[r2SCAN] InN (P63mc) with Se on 1.39% of the N sites (4.5×10²⁰ cm⁻³), periodic array of neutral dopants, at the undoped r2SCAN lattice (remark: not checked against measurements): average linear lattice strain if the cell were allowed to relax = 0.329 %, stress-free strain along c = 0.392 %, eigenstrain perpendicular to the c axis = 0.297 %, (Δa/a)/N_dopant = 7.38 Å^3
[ωB97M-V//ωB97X-D3(BJ)] the gas-phase protolysis MoH2Cp2 + CH3CH(CH3)OH → MoH(CH3CH(CH3)O)Cp2 + H2: ratio of the Eckart tunneling-corrected to the uncorrected rate constant for the highest TS at 100 °C = 3.2, ratio of the Eckart tunneling-corrected to the uncorrected rate constant for the highest TS at 200 °C = 1.9, ratio of the Eckart tunneling-corrected to the uncorrected rate constant for the highest TS at 300 °C = 1.5, ratio of the Eckart tunneling-corrected to the uncorrected rate constant for the highest TS at 400 °C = 1.4
[r2SCAN ΔSCF on r2SCAN+rVV10 geometries] NiSi(010) (clean surface, Pnma indexing, b = shortest axis), Al atom (bonded to C and 2 Cl, and to Si of the surface) of intact adsorbed AlMeCl2, adsorption density 0.89 nm⁻² (remark: not checked against measurements; the thin slab distorts; the surface is metastable, as it has a lower form; at best metastable, as a reacted form is lower): core-level Al 2p3/2 binding-energy shift (relative to Al bonded to C and 2 Cl in gaseous AlMeCl2, after adding the adsorbate-free surface's work function) = -3.29 eV, initial-state part of the Al 2p3/2 shift (relative to Al bonded to C and 2 Cl in gaseous AlMeCl2, after adding the adsorbate-free surface's work function) = -0.52 eV, final-state (screening) part of the Al 2p3/2 shift (relative to Al bonded to C and 2 Cl in gaseous AlMeCl2, after adding the adsorbate-free surface's work function) = -2.77 eV
[r2SCAN+rVV10] α-cristobalite SiO2(101) with 4.9 × 10¹⁴ OCH3 cm⁻², etch step (*O)3Si(OCH3) + HF(g) → (*O)2SiF(OCH3) + *OH (HF breaking the Si-O back bond), supercell cross-section 1.63 nm² (remark: the product has a lower form; charges from the smooth valence density): q_Bader summed over the atoms from the gas (adsorbed product state) = -0.18 e
[r2SCAN+rVV10 with PBEsol's Born charges and ε∞] (111)-oriented rock-salt MgO/ZnO superlattice, 1/1 cation-layer stacking, stress-free R-3m structure, apc ≤ bpc ≤ cpc, monodomain, fixed strain, T = 0 K (remark: not checked against measurements; r2SCAN+rVV10 misses the rise in permittivity seen in real (Be,Mg)O films): out-of-plane dielectric constant between fields of ±1 MV/cm = 13.3, ΔP⊥ at an out-of-plane field of 1 MV/cm = 1.09 μC/cm2, stored energy density at an out-of-plane field of 1 MV/cm = 0.55 J/cm³
[PBEsol ΔSCF on r2SCAN geometries] baddeleyite (zirconium(IV) oxide), complex of lanthanum incorporated on the zirconium sublattice and niobium incorporated on the zirconium sublattice, charge 0, atom: O with 1 Nb at 1.88 Å, 1 Zr at 2.20 Å and 1 La at 2.32 Å, 1.9 Å from the defect (remark: such values missed their lab check): O 1s binding energy shift with respect to the corresponding site in the pristine bulk = 0.15 eV, O 1s core-level binding energy shift relative to the average over O sites in the perfect crystal = -0.07 eV
[rev-vdW-DF2] atomic hydrogen adsorbed on the Mo(321) surface with 2.4 preadsorbed acetylacetonate ligands per nm², 1.67 nm² cell, acac: acetylacetonate (remark: this method missed its lab check on clean surfaces; the clean surface's cell may differ in width): shift in adsorption energy vs. the clean surface (positive if weaker) = 0.01 eV
[HSE06] c-elemental silicon, complex of platinum on a lattice site and a carbon interstitial, M_tot = 0 μ_B at q = 0, M_tot = 1 μ_B at q = -1, metastable state at q = 0 (remark: the same atoms are lower as another defect): acceptor ionization energy (0/1-) = 0.44 eV, acceptor level (0/1-) below Ec = 0.70 eV
[r2SCAN] zirconium(IV) silicate (I41/amd), complex of phosphorus incorporated on the silicon sublattice and a zirconium monovacancy, charge state -1 (remark: such values missed their lab check, which had only other elements): initial-state chemical shift of the zirconium 3d binding energy for one atom 3.3 Å from the centre of the defect, referenced to the perfect lattice = -0.08 eV, initial-state chemical shift of the zirconium 3d binding energy for one atom 4.4 Å from the centre of the defect, referenced to the perfect lattice = -0.91 eV, initial-state chemical shift of the zirconium 3d binding energy for one atom 4.5 Å from the centre of the defect, referenced to the perfect lattice = -0.07 eV
[DD-PBE0] fluorine substituting for oxygen in amorphous InGaZnO4, on an O site originally bonded to Ga (1.92 Å), Zn (2.00 Å), Ga (2.11 Å), In (2.25 Å) (remark: a learned potential made the glass; not checked against measurements; one site in one model): Fermi level, counted upwards from the conduction band minimum, at which the ion takes two electrons and parts into a neutral O vacancy and a distant ion (charge +1) = 0.48 eV
[r2SCAN+rVV10] one C atom on isolated graphene with one C6 ring removed and the dangling bonds of its 6 rim carbons each saturated by one H (remark: barely checked against measurements; a lower site may be missing; a lower state that displaces an atom of the sheet isn't counted): energy released on binding the free atom at its most stable site = 3.62 eV, energy relative to an adatom on the pristine sheet, at its deepest site = -2.62 eV
[PBEsol on HSE06 geometries] alpha-aluminum(III) oxide (R-3c), rhodium incorporated on the aluminum sublattice, charge -2, spin 1, about C3 symmetry, nucleus: O with 3 Al at 1.76 to 1.88 Å and 1 Rh at 2.13 Å, 2.13 Å from the atom with the most spin, mean of 3 alike: Fermi contact hyperfine coupling a_iso of ¹⁷O = -22.5 MHz, anisotropic part b of the ¹⁷O hyperfine interaction (A∥ = a_iso + 2b) = -5.46 MHz, oxygen-17 quadrupole coupling constant (QCC) = 1.81 MHz, ∫(ρ↑ − ρ↓) dV over the atom's Voronoi cell = 0.065 electrons
[r2SCAN] amorphous In-Ga-Zn oxide (In:Ga:Zn = 2:3:1), In atom (bonded to 6 O; 3.89 Å from the defect) at interstitial H (charge -1; as H on metal; nearest metals Zn at 1.6 Å, Zn at 1.8 Å, In at 2.6 Å, Ga at 3.1 Å and Ga at 3.4 Å) (remark: not checked against measurements; a learned potential made the glass; usually not the lowest form at this charge; includes a lasting rearrangement of the glass; without the cell's charged background, about 0.2 eV higher per unit of positive charge; with the core hole its sign may differ): initial-state chemical shift of the In 1s binding energy from its mean in the defect-free film = 0.32 eV, In 1s binding energy shift in the initial-state approximation, relative to the same atom without the defect = -0.02 eV
[DD-RSH-CAM] zinc-blende aluminium arsenide, molybdenum incorporated on the aluminum sublattice: most positive stable charge state = 1 e
[LDA on r2SCAN+rVV10 geometries] short-circuited V(111)/Pca2_1-Hf0.5Zr0.5O2(001)/V(111) heterostructure, thickness 8 cation planes, chemically ordered alloy, bcc-V strained in plane to the ferroelectric, atomically sharp interfaces, monodomain, polarization with respect to the cubic fluorite phase (remark: the same calculation in HSE06 missed its lab check; an electrode reconstructed): electron Schottky barrier height with polarization pointing away from the interface = 0.83 eV, electron SBH at the interface on the head side of the polarization vector = 1.02 eV, depth of the valence-band maximum below the electrode Fermi level (P away from the interface) = 3.16 eV, hole barrier height for polarization directed toward the interface = 2.96 eV
[r2SCAN with a full core hole] amorphous indium gallium oxide with an atomic In:Ga ratio of 1:5, O atom (neighbours Ga at 1.93 Å (which has 4 O), Ga at 1.96 Å (4 O), Ga at 2.00 Å (5 O); 1.98 Å from the defect) at an O vacancy (charge +2; the missing O was bonded to 3 Ga; nearest metals Ga at 1.8 Å, Ga at 2.0 Å, Ga at 2.3 Å, Ga at 2.5 Å and Ga at 3.2 Å) (remark: such values missed their lab check; a learned potential made the glass; includes a lasting rearrangement of the glass): chemical shift of the O K absorption edge onset vs. the same atom with the defect absent = -0.24 eV, O K-edge absorption centroid shift relative to the same atom without the defect = -0.76 eV
[harmonic transition-state theory on rev-vdW-DF2] dissociation of adsorbed BH3 into adsorbed BH2 and H on B-precovered Ir(211) (3.7 B atoms per nm²), cell cross-section 1.09 nm^2 (remark: this method missed its lab check on clean surfaces' barriers; no saddle was found on the path): log10 of the reactive sticking probability at 300 °C = 0.0
[PBEsol] titanium(III) nitride (Fm-3m), step B, running along a close-packed row and exposing a triangular microfacet, on the titanium-terminated (111) surface, (332) vicinal, 13.8 Å terraces, step height 1 layer, no reconstruction, 2nd-lowest-energy edge termination (PBEsol, midpoint μ), min. CN = 2 at Ti, N deficit 0.33 atoms/period vs bulk + terraces (remark: such dipoles came out smaller than the few measured ones): electric dipole moment of one repeat length of step (positive for work function change ΔΦ < 0) = 0.512 D
[PBEsol] bare monoclinic HfO2(-111), band of the umbrella of CH3 bonded to Si (3 modes per cell) at the reacting site after the step SiMe3Cl → SiMe3* + Cl*, 1.3 nm² cell (remark: not checked against measurements; the product may have lower forms; rough, from few k-points): in-plane IR intensity per cell (x + y) = 100 km/mol
[r2SCAN+rVV10] Fe on W's site beside O on Se's site in free-standing monolayer 2H-WSe2 (remark: not checked against measurements): formation energy when neutral (from bcc Fe, O2 gas, bcc W and solid Se) = 0.75 eV
[ωB97X-D3(BJ)] the transition state of the gas-phase protolysis W(OH)3Cl3 + H2O → W(OH)4Cl2 + HCl, singlet path: incipient H–Cl bond distance = 1.43 Å, Mayer bond order (MBO) of the H–Cl bond being formed = 0.67
[r2SCAN+rVV10] Ni_1 on clean RuO2(110) (remark: this method missed its lab check on barriers; the slab's magnetism may be an artefact): ΔE_hop, easy direction = 0.326 eV
[collision-limit rate theory on ωB97M-V//ωB97X-D3(BJ)] gas-phase conversion of ZrF4 to Zr(OOH)F3 via protonolysis by H2O2 with release of HF (remark: this method missed its lab check on rates; no saddle was found, and the real rate may be far lower): decadic logarithm of an upper limit on the reaction rate constant in cm³ per molecule per second at 100 °C in the high-pressure limit = -13.4, decadic logarithm of an upper limit on the reaction rate constant in cm³ per molecule per second at 200 °C in the high-pressure limit = -12.6, decadic logarithm of an upper limit on the reaction rate constant in cm³ per molecule per second at 300 °C in the high-pressure limit = -12.0, decadic logarithm of an upper limit on the reaction rate constant in cm³ per molecule per second at 400 °C in the high-pressure limit = -11.5
[HSE06] Si vacancy near the interface of nitrided SiO2 on the polar faces of 4H-SiC, 3.8 Å into the 4H-SiC from interface 2, the C face, (000-1), of 4H-SiC against nitrided SiO2, at a site bonded to 4 C (remark: one site in one model): net spin moment, q = -3 = 1 μB, nearest C–C spacing across the vacancy for q = -3 = 3.30 Å, Hirshfeld spin moment of the C atom carrying the most spin, charge state -3 = 0.57 μB